First-principles data

We ran rev-vdW-DF2 on adsorbed CH3CH2CH3 on Al/Co-terminated CoAl(110) and found that its C-C bond length within the adsorbate is 1.52 Å.
When the CH3CH2CH3 adsorbate on the Si termination of hexagonal MoSi2(10-11) is calculated with rev-vdW-DF2, the C-C bond length within the adsorbate is 1.53 Å.
We ran rev-vdW-DF2 on Rh(Me-amd)(CO) adsorbed on Si-terminated MnP-type RhSi(011) (axes b < a < c) (Me-amd: N,N'-dimethylacetamidinate) and found that its C-C bond length within the adsorbate is 1.50 Å, its Rh-C bond length within the adsorbate is 1.85 Å and its C-O bond length within the adsorbate is 1.16 Å.
We ran rev-vdW-DF2 on CH3CH2CH3 adsorbed on the Si-terminated Mo5Si3(110) surface and found that its C-C bond length within the adsorbate is 1.53 Å.
We ran rev-vdW-DF2 on adsorbed CH3CH2CH3 on Al/Sc-terminated Al3Sc(111) and found that its C-C bond length within the adsorbate is 1.53 Å.
When AlH2(Me-amd) adsorbed on Al/Ir-terminated IrAl(110) (Me-amd: N,N'-dimethylacetamidinate) is calculated with rev-vdW-DF2 (remark: a bond is so stretched that an adsorbate may be little more than its pieces), the C-C bond length within the adsorbate is 1.49 Å.
We ran rev-vdW-DF2 on WO(C2H4)Cl3/W(110) (remark: a bond is so stretched that an adsorbate may be little more than its pieces; some starts fell apart, so it may be short-lived) and found that its C-C bond length within the adsorbate is 1.52 Å, its longest C-H bond length within the adsorbate is 1.16 Å, its longest W-Cl bond length within the adsorbate is 2.48 Å and its W-O bond length within the adsorbate is 2.15 Å.
We ran rev-vdW-DF2 on Mo(C2H4)Br3/Mo(110) (remark: some starts fell apart, so it may be short-lived) and found that its C-C bond length within the adsorbate is 1.51 Å and its C-H bond length within the adsorbate is 1.14 Å.